DFT results

- HfZrTaS₆ [#156], at a pressure of 0.5 GPa: rev-vdW-DF2 volume per atom 20.8 Å^3/atom
- CaPt₂Al [#123]: GGA-PBEsol volume per atom 16.7 Å^3/atom
- Co₂FeAl₄ [#107]: r²SCAN volume per atom 13.0 Å^3/atom
- In₂Ga₂As₃Sb [#42]: SCAN+rVV10 computed electronic band gap 0.00 eV